compound; space group; case; theory; E_vac − E_F [eV]
(114) tetragonal HfNi2Al5 surface; I4/mmm; treated as non-magnetic; r2SCAN meta-GGA; 4.53
(111) tetragonal Th3AlC3 surface; P4/mmm; -; r2SCAN meta-GGA; 2.82
(110) orthorhombic TiGe surface; Pnma; -; r2SCAN meta-GGA; 4.05
(110) orthorhombic Ag3Au5 surface; Cmmm; -; r2SCAN meta-GGA; 4.82
(001) orthorhombic Nb3N2 surface; Immm; -; r2SCAN meta-GGA; 3.44
Ti10Ga3Sb3; P-62m; (10-12) surface; r2SCAN meta-GGA; 4.19
(121) orthorhombic Fe2NiB surface; Pnma; -; r2SCAN meta-GGA; 4.55
(131) triclinic Fe13Ge2 surface; P-1; -; GGA-PBEsol; 4.94
(110) cubic HfZn surface; Pm-3m; -; r2SCAN meta-GGA; 4.29
Sc2Ni2Sn; Cmmm; (061) surface, no spin; r2SCAN meta-GGA; 3.98
(110) tetragonal Zr4MnCu surface; P4/mcc; -; r2SCAN meta-GGA; 3.34
(010) orthorhombic CuAsTe surface; Pnma; -; r²SCAN+rVV10; 5.00
FePd5; Cmmm; (131) surface; r2SCAN meta-GGA; 4.97
(001) monoclinic Pr2Sm3Sn4 surface; P21/c; -; r2SCAN meta-GGA; 3.13
(101) monoclinic Y3Zr2N4 surface; C2/m; -; r2SCAN meta-GGA; 2.26
(150) orthorhombic Zr2ZnC surface; Cmcm; -; r2SCAN meta-GGA; 3.70
(110) FeB-type zirconium monogermanide surface; -; -; r2SCAN meta-GGA; 3.65
(001) tetragonal ZrFe5Si3 surface; P4/mmm; -; r2SCAN meta-GGA; 3.51
orthorhombic zirconium digermanide (ZrGe2); Cmcm; (001) surface; r2SCAN meta-GGA; 4.25
(10-12) D8₈ Mn5Si3 surface; -; -; r2SCAN meta-GGA; 4.38
(10-10) trigonal Ti3MoGa2 surface; P-3m1; -; r2SCAN meta-GGA; 3.98
(10-1) monoclinic TiNb2C2 surface; C2/c; -; r2SCAN meta-GGA; 3.84
(101) tetragonal CePd2GaSi surface; P4/nmm; -; r2SCAN meta-GGA; 2.87
(105) tetragonal Sr2Cu6P5 surface; I4/mmm; -; GGA-PBEsol; 4.19
Na2MnTiS4; P2/m; (20-1) surface; r2SCAN meta-GGA; 3.57
FeCo; R-3m; (01-15) surface; r2SCAN meta-GGA; 4.43
(211) cubic Co2AlSi surface; Fm-3m; -; r2SCAN meta-GGA; 4.53
D019 Fe3Ge; P63/mmc; (10-10) surface; r2SCAN meta-GGA; 4.65
(112) tetragonal Mn3Co4Al surface; I4/mmm; -; r2SCAN meta-GGA; 4.12
(130) tetragonal Ti2NbSi surface; P42/n; -; GGA-PBEsol; 3.81
(100) tetragonal Mg3Rh5B2 surface; P4/mbm; -; r2SCAN meta-GGA; 3.98
(01-15) rhombohedral Rb6Au2Se surface; R-3m; -; r²SCAN+rVV10; 1.78